With r2SCAN, we obtain for CoFeB8 (P2/m, no. 10) an energy of the lowest non-ferromagnetic order relative to the ferromagnetic state of 46 meV per magnetic atom.

Calculations on TiHf29O32N18 (Cm, no. 8) with r2SCAN yield a mass per unit volume of 8.98 g/cc, an energy relative to competing phases of 31 meV/atom and a cohesive energy of 7.60 eV atom⁻¹.

With r2SCAN, we obtain for a (110)-oriented surface of Ag3SbO4 (P4_122, no. 91) an ionization potential (IP) of 5.7 eV.

Calculations on Cd2Ca3O5 (Immm, no. 71) with r2SCAN+rVV10 yield a net magnetic moment μ of 0.0 Bohr magnetons per atom.

Calculations on a (10-11)-oriented surface of Os2Re3ZrSc2 (R-3m, no. 166) with r2SCAN yield a vacuum work function of 3.8 eV.

Calculations on Sc3Ni2Ga9 (Immm) with r2SCAN yield a mass per unit volume of 6.54 g/cc, an energy relative to competing phases of 28 meV/atom, a cohesive energy of 3.89 eV atom⁻¹ and a N(EF) of 0.34 per eV per atom.

Calculations on OsSc2Si (F-43m, no. 216) with r2SCAN+rVV10 yield a bulk modulus B0 of 159 GPa.

With r2SCAN, we obtain for NbGa5La3O14 (C2, no. 5) an E_form of -2.7 eV atom⁻¹.

With r2SCAN+U, we obtain for Sr6Ti5O18 (P2_1/c, no. 14) a net magnetic moment μ of 0.0 Bohr magnetons per atom.

With HSE06, we obtain for K2NiSb2 (Cmcm) a calculated Eg (direct) of 1.22 eV.

With r2SCAN, we obtain for a neutral scandium vacancy defect in ScSeS (C2/m, no. 12) a total magnetic moment change ΔM upon vacancy formation of 0.00 μB.

Calculations on TaCu7LaBa16Te7O48 (P4/mmm, no. 123) with r2SCAN+U yield a G-modulus of 63 GPa and a modulus of elasticity of 161 GPa.

With r2SCAN+rVV10, we obtain for HgZn3O4 (I-4m2) an E_form of -1.3 eV atom⁻¹.

Calculations on PtRu3Mo6N2 (R32, no. 155) with r2SCAN yield a bulk modulus B0 of 317 GPa.

Calculations on Ru3Ni16CoLa4 (P-6, no. 174) with r2SCAN (remark: the magnetic order is undecided) yield a largest atomic magnetic moment of 1.95 μB, a saturation magnetization of 0.38 T, a magnitude of the spin polarisation of the Fermi-level density of states of 36 % and an energy of the lowest non-ferromagnetic order relative to the ferromagnetic state of 2 meV per magnetic atom.

Calculations on a (11-20)-oriented surface of SnCdO3 (R3c, no. 161) with r2SCAN yield an E_surf of 1.3 J/m^2.